First-principles data

## monoclinic double perovskite NbO6Sr2Yb
DFT-r2SCAN results
ΔH_f: -3.29 eV per atom

## FeMn4Nb in F-43m, no. 216
DFT-r2SCAN results
C11: 250 GPa
C12: 71.2 GPa
C44: 91.9 GPa